{"compound": "bare NiSi(010), in the setting Pnma, whose b is the shortest axis", "system": "Sn atom (bonded to 4 Cl, and to Si of the surface) of intact adsorbed SnCl4, coverage 0.89 per nm²", "method": "PBEsol ΔSCF on r2SCAN+rVV10 geometries", "remark": "not checked against measurements; the thin slab distorts; the surface is metastable, as it has a lower form; partly dissociated, with a bond stretched by over 18%; at best metastable, as a reacted form is lower", "Sn 3d5/2 BE shift from Sn with 4 bonded Cl neighbors in SnCl4 vapor (WF of the adsorbate-free surface added) [eV]": -3.71}